DFT results

- NiSi (nickel monosilicide) in Pnma, suspended (001)-oriented film, 3.06 nm in thickness,, conduction along [010] at 300 K, partitioned by atomic-sphere projection weights, slab of 44 atomic layers cleaved to leave Si 0.59 Å above the underlying Ni plane on each face: r2SCAN meta-GGA (remark: a slightly lower magnetic state may exist) ballistic conductance projected onto layer 7 from the top (Ni), normalised to the total 3.5 %, ballistic conductance projected onto layer 8 from the top (Si), normalised to the total 0.9 %, ballistic conductance projected onto layer 9 from the top (Si), normalised to the total 0.8 %, ballistic conductance projected onto layer 10 from the top (Ni), normalised to the total 3.2 %, ballistic conductance projected onto layer 11 from the top (Ni), normalised to the total 3.4 %, ballistic conductance projected onto layer 12 from the top (Si), normalised to the total 0.8 %
- NiSi2 (nickel disilicide) in Fm-3m, suspended (111)-oriented film, 0.62 nm in thickness,, 6 atomic layers, Si termination top and bottom, bulk-truncated d12(Si–Ni) = 0.78 Å, ordered O adatoms (8 nm⁻²) on the top face only, 300 K, I ∥ [10-1], site-projected within atomic spheres: r2SCAN meta-GGA ballistic conductance projected onto layer 6 from the top (Si), normalised to the total 16.9 %
- Al3Sc in Pm-3m, free-standing 0.61 nm thick (100) film, 3 atomic layers, both faces Al-terminated, with 6 H atoms/nm² adsorbed in an ordered layer on the top face, 300 K, current along [010], by projection on atomic spheres: r2SCAN meta-GGA fraction of the ballistic conductance carried by the adsorbed H atoms 1.2 %, ballistic conductance projected onto layer 1 from the top (Al), normalised to the total 22.7 %, fraction of the ballistic conductance carried by layer 2 from the top (Al/Sc) 51.3 %, ballistic conductance projected onto layer 3 from the top (Al), normalised to the total 24.8 %
- NbP in I41md, free-standing 1.17 nm thick (100) film, 7 atomic layers, 300 K, current along [010], by projection on atomic spheres: r2SCAN meta-GGA (remark: magnetic here, unlike the bulk, perhaps spuriously; functionals differ widely on its moments) fraction of the ballistic conductance carried by layer 1 from the top (Nb/P) 20.4 %, fraction of the ballistic conductance carried by layer 2 from the top (Nb/P) 12.7 %, fraction of the ballistic conductance carried by layer 3 from the top (Nb/P) 12.5 %, fraction of the ballistic conductance carried by layer 4 from the top (Nb/P) 8.8 %
- NbAs (niobium monoarsenide) in I4_1md, suspended (001)-oriented film, 1.77 nm in thickness,, asymmetric slab of 12 atomic layers, Nb-terminated top surface with an ordered F adlayer at 8.3 atoms/nm², T = 300 K, transport along the lower-conductance in-plane <100> direction, projected onto atomic spheres: r2SCAN meta-GGA fraction of the ballistic conductance carried by the adsorbed F atoms 1.2 %, ballistic conductance projected onto layer 1 from the top (Nb), normalised to the total 18.2 %, ballistic conductance projected onto layer 2 from the top (As), normalised to the total 1.4 %, ballistic conductance projected onto layer 3 from the top (Nb), normalised to the total 13.3 %, ballistic conductance projected onto layer 4 from the top (As), normalised to the total 1.3 %, ballistic conductance projected onto layer 5 from the top (Nb), normalised to the total 8.3 %
- WC (tungsten monocarbide) in P-6m2, freestanding [10-10]-oriented nanowire, 0.83 nm in diameter,, 26-atom W13C13 repeat unit, axial transport at 300 K, atomic-sphere projection: r2SCAN meta-GGA (remark: magnetic here, unlike the bulk, perhaps spuriously; another spin state competes; the k-mesh may miscount a channel) fraction of the ballistic conductance carried by undercoordinated atoms 76.0 %
- Rh (metallic rhodium) in Fm-3m, suspended (111)-oriented film, 1.76 nm in thickness,, 8 atomic layers thick, top surface covered by an ordered hydrogen overlayer at 8 atoms nm⁻², T = 300 K, current ∥ [10-1], from atomic-sphere projections: r2SCAN meta-GGA (remark: magnetic here, unlike the bulk, perhaps spuriously; functionals differ widely on its moments) proportion of the total ballistic conductance G_bal in atomic plane 6, counting from the top 11.3 %, proportion of the total ballistic conductance G_bal in atomic plane 7, counting from the top 12.9 %, proportion of the total ballistic conductance G_bal in atomic plane 8, counting from the top 13.6 %
- Mo (molybdenum) in Im-3m, freestanding [111]-oriented nanowire, 0.94 nm in diameter,, periodic cell of 12 atoms, current parallel to the wire at 300 K, weighted by atomic-sphere projections: r2SCAN meta-GGA (remark: magnetic here, unlike the bulk, perhaps spuriously; functionals differ widely on its moments; another spin state competes; the k-mesh may miscount a channel) fraction of the ballistic conductance carried by undercoordinated atoms 88.0 %